When Nb8Au (space group I4/mmm) is calculated with DFT-r2SCAN, the absorption cross section per unit volume of a small sphere in water from 400 to 700 nm is 13 μm²/μm³ and the absorption cross section per unit volume of a small sphere in water from 700 to 1350 nm is 3.0 μm²/μm³.
When PtCu7 (space group Fm-3m) is calculated with DFT-r2SCAN, the absorption cross section per unit volume of a small sphere in water from 400 to 700 nm is 21 μm²/μm³ and the absorption cross section per unit volume of a small sphere in water from 700 to 1350 nm is 3.3 μm²/μm³.
We ran DFT-r2SCAN on Mg4Zn2Al (space group R-3m) and found that its absorption cross section per unit volume of a small sphere in water from 400 to 700 nm is 7.7 μm²/μm³ and its absorption cross section per unit volume of a small sphere in water from 700 to 1350 nm is 2.3 μm²/μm³.
When CaGa2Al2 (space group I4/mmm) is calculated with DFT-r2SCAN, the absorption cross section per unit volume of a small sphere in water from 400 to 700 nm is 9.2 μm²/μm³ and the absorption cross section per unit volume of a small sphere in water from 700 to 1350 nm is 5.9 μm²/μm³.
When BiIn2SbTe4 (space group P2/m) is calculated with r2SCAN+rVV10, the absorption cross section per unit volume of a small sphere in water from 400 to 700 nm is 9.5 μm²/μm³ and the absorption cross section per unit volume of a small sphere in water from 700 to 1350 nm is 2.0 μm²/μm³.
We ran DFT-r2SCAN on CaIr2In5 (space group Immm) and found that its absorption cross section per unit volume of a small sphere in water from 400 to 700 nm is 19 μm²/μm³ and its absorption cross section per unit volume of a small sphere in water from 700 to 1350 nm is 5.8 μm²/μm³.
When Mn2Sn (space group P63/mmc) is calculated with DFT-r2SCAN, the absorption cross section per unit volume of a small sphere in water from 400 to 700 nm is 16 μm²/μm³ and the absorption cross section per unit volume of a small sphere in water from 700 to 1350 nm is 4.5 μm²/μm³.
When CaGa6Al2 (space group Immm) is calculated with DFT-r2SCAN, the absorption cross section per unit volume of a small sphere in water from 400 to 700 nm is 7.2 μm²/μm³ and the absorption cross section per unit volume of a small sphere in water from 700 to 1350 nm is 3.3 μm²/μm³.
We ran DFT-r2SCAN on Sr3GaAlGe2 (space group Imm2) and found that its absorption cross section per unit volume of a small sphere in water from 400 to 700 nm is 12 μm²/μm³ and its absorption cross section per unit volume of a small sphere in water from 700 to 1350 nm is 3.9 μm²/μm³.
When Y2Ru3Sn5 (space group Ibam) is calculated with DFT-r2SCAN, the absorption cross section per unit volume of a small sphere in water from 400 to 700 nm is 11 μm²/μm³ and the absorption cross section per unit volume of a small sphere in water from 700 to 1350 nm is 4.7 μm²/μm³.
We ran DFT-r2SCAN on ScTiS (space group P4/nmm) and found that its absorption cross section per unit volume of a small sphere in water from 400 to 700 nm is 15 μm²/μm³ and its absorption cross section per unit volume of a small sphere in water from 700 to 1350 nm is 6.7 μm²/μm³.
We ran r2SCAN+rVV10 on K2Sc2Bi2Se (space group I4/mmm) and found that its absorption cross section per unit volume of a small sphere in water from 400 to 700 nm is 15 μm²/μm³ and its absorption cross section per unit volume of a small sphere in water from 700 to 1350 nm is 4.2 μm²/μm³.
When SrTaO3 (space group Pnma) is calculated with DFT-r2SCAN, the absorption cross section per unit volume of a small sphere in water from 400 to 700 nm is 31 μm²/μm³ and the absorption cross section per unit volume of a small sphere in water from 700 to 1350 nm is 36 μm²/μm³.
When CaMg3Au4 (space group P4/mmm) is calculated with DFT-r2SCAN, the absorption cross section per unit volume of a small sphere in water from 400 to 700 nm is 13 μm²/μm³ and the absorption cross section per unit volume of a small sphere in water from 700 to 1350 nm is 2.2 μm²/μm³.
When MgAu4Bi5 (space group C2/m) is calculated with r2SCAN+rVV10, the absorption cross section per unit volume of a small sphere in water from 400 to 700 nm is 12 μm²/μm³ and the absorption cross section per unit volume of a small sphere in water from 700 to 1350 nm is 3.4 μm²/μm³.
When CePt4In (space group F-43m) is calculated with DFT-r2SCAN, the absorption cross section per unit volume of a small sphere in water from 400 to 700 nm is 11 μm²/μm³ and the absorption cross section per unit volume of a small sphere in water from 700 to 1350 nm is 4.3 μm²/μm³.
We ran DFT-r2SCAN on Sc2TiRu2 (space group Cmmm) and found that its absorption cross section per unit volume of a small sphere in water from 400 to 700 nm is 9.8 μm²/μm³ and its absorption cross section per unit volume of a small sphere in water from 700 to 1350 nm is 4.8 μm²/μm³.
When ZrTaS4 (space group C2/m) is calculated with r2SCAN+rVV10, the absorption cross section per unit volume of a small sphere in water from 400 to 700 nm is 16 μm²/μm³ and the absorption cross section per unit volume of a small sphere in water from 700 to 1350 nm is 8.6 μm²/μm³.
We ran DFT-r2SCAN on Ba2Pd4CuSb3 (space group P-4m2) and found that its absorption cross section per unit volume of a small sphere in water from 400 to 700 nm is 25 μm²/μm³ and its absorption cross section per unit volume of a small sphere in water from 700 to 1350 nm is 9.6 μm²/μm³.
When SrLaRh2N2 (space group P-4m2) is calculated with DFT-r2SCAN, the absorption cross section per unit volume of a small sphere in water from 400 to 700 nm is 27 μm²/μm³ and the absorption cross section per unit volume of a small sphere in water from 700 to 1350 nm is 7.5 μm²/μm³.
When Y8PdGa2 (space group C2/m) is calculated with DFT-r2SCAN, the absorption cross section per unit volume of a small sphere in water from 400 to 700 nm is 20 μm²/μm³ and the absorption cross section per unit volume of a small sphere in water from 700 to 1350 nm is 5.6 μm²/μm³.
We ran DFT-r2SCAN on CrFe2Ir (space group I-4m2) and found that its absorption cross section per unit volume of a small sphere in water from 400 to 700 nm is 8.8 μm²/μm³ and its absorption cross section per unit volume of a small sphere in water from 700 to 1350 nm is 3.2 μm²/μm³.
When Ti3IrSe8 (space group R-3m) is calculated with r2SCAN+rVV10, the absorption cross section per unit volume of a small sphere in water from 400 to 700 nm is 12 μm²/μm³ and the absorption cross section per unit volume of a small sphere in water from 700 to 1350 nm is 6.0 μm²/μm³.
When DyNiAl4 (space group Cmcm) is calculated with DFT-r2SCAN, the absorption cross section per unit volume of a small sphere in water from 400 to 700 nm is 12 μm²/μm³ and the absorption cross section per unit volume of a small sphere in water from 700 to 1350 nm is 4.7 μm²/μm³.
We ran DFT-r2SCAN on CeZnGeO (space group P4/nmm) and found that its absorption cross section per unit volume of a small sphere in water from 400 to 700 nm is 19 μm²/μm³ and its absorption cross section per unit volume of a small sphere in water from 700 to 1350 nm is 5.9 μm²/μm³.
We ran DFT-r2SCAN on Zr2AuP (space group R-3m) and found that its absorption cross section per unit volume of a small sphere in water from 400 to 700 nm is 16 μm²/μm³ and its absorption cross section per unit volume of a small sphere in water from 700 to 1350 nm is 5.1 μm²/μm³.
When MgTaCoRu (space group F-43m) is calculated with DFT-r2SCAN, the absorption cross section per unit volume of a small sphere in water from 400 to 700 nm is 9.3 μm²/μm³ and the absorption cross section per unit volume of a small sphere in water from 700 to 1350 nm is 4.2 μm²/μm³.
We ran DFT-r2SCAN on YAg2Sb2 (space group Cmcm) and found that its absorption cross section per unit volume of a small sphere in water from 400 to 700 nm is 16 μm²/μm³ and its absorption cross section per unit volume of a small sphere in water from 700 to 1350 nm is 6.6 μm²/μm³.
When CaLaNi2 (space group Amm2) is calculated with DFT-r2SCAN, the absorption cross section per unit volume of a small sphere in water from 400 to 700 nm is 16 μm²/μm³ and the absorption cross section per unit volume of a small sphere in water from 700 to 1350 nm is 5.8 μm²/μm³.
We ran DFT-r2SCAN on Sc5CuIn4 (space group P4/mmm) and found that its absorption cross section per unit volume of a small sphere in water from 400 to 700 nm is 16 μm²/μm³ and its absorption cross section per unit volume of a small sphere in water from 700 to 1350 nm is 6.9 μm²/μm³.
When Ba2Pd6PtP (space group C2/m) is calculated with DFT-r2SCAN, the absorption cross section per unit volume of a small sphere in water from 400 to 700 nm is 17 μm²/μm³ and the absorption cross section per unit volume of a small sphere in water from 700 to 1350 nm is 5.9 μm²/μm³.
We ran r2SCAN+rVV10 on BaCuBi2 (space group P4/nmm) and found that its absorption cross section per unit volume of a small sphere in water from 400 to 700 nm is 20 μm²/μm³ and its absorption cross section per unit volume of a small sphere in water from 700 to 1350 nm is 6.5 μm²/μm³.